First-principles data

MgPd6Pt (Fm-3m)
functional: r²SCAN
nearest neighbours (Mg–Pd): 2.77 Å
nearest neighbours (Pd–Pt): 2.77 Å